We ran r²SCAN on LuRb<sub>2</sub>S<sub>4</sub>Sc (P2/m) and found that its lowest zone-center optical phonon frequency (negative if imaginary) is 65.60 1/cm, its relative permittivity ε<sub>r</sub> (electronic contribution, averaged over directions) is 4.822 and its polarization-averaged long-wavelength refractive index is 2.196. We ran r²SCAN on ordered HgSe<sub>0.8</sub>Te<sub>0.2</sub> (R-3m) and found that its lowest zone-center optical phonon frequency (negative if imaginary) is -77.76 1/cm. We ran MACE-MPA-0 (machine-learned potential) on AlNaO<sub>4</sub>V (I-4) and found that its lowest zone-center optical phonon frequency (negative if imaginary) is 118.4 1/cm. We ran LDA on rock-salt calcia (uniaxially strained by +1.6% along [110], zero transverse strain) and found that its lowest zone-center optical phonon frequency (negative if imaginary) is 270.3 1/cm, its relative permittivity ε<sub>r</sub> (electronic contribution, averaged over directions) is 3.870 and its polarization-averaged long-wavelength refractive index is 1.967. As measured, unstrained CaO (Fm-3m) has an electronic permittivity of 3.4 (square of refractive index). As measured, unstrained CaO (lime, cubic, Fm-3m) has a refractive index of 1.837 (at 589 nm). We ran MACE-MPA-0 (machine-learned potential) on IrLiO<sub>2</sub> (R-3m) and found that its lowest zone-center optical phonon frequency (negative if imaginary) is 144.0 1/cm. When AlIn<sub>6</sub>P<sub>7</sub> (R3m) is calculated with PET-OMat-S (machine-learned potential), the lowest zone-center optical phonon frequency (negative if imaginary) is 31.08 1/cm, the average κ<sub>L</sub> at 300 K is 32.30 W/(m·K), the κ<sub>ph</sub>(300 K) perpendicular to the c axis is 35.35 W/(m·K), the c-axis lattice thermal conductivity at 300 K is 26.21 W/(m·K) and the orientation-averaged phonon thermal conductivity at 300 K for isotopically pure material is 32.45 W/(m·K). When AlIn3P3Sb (Pm) is calculated with r²SCAN, the lowest zone-center optical phonon frequency (negative if imaginary) is 48.44 1/cm. We ran Stillinger-Weber (force field) on Hg<sub>4</sub>Se<sub>2</sub>Te<sub>5</sub>Zn<sub>3</sub> (R3m) and found that its lowest zone-center optical phonon frequency (negative if imaginary) is 19.15 1/cm.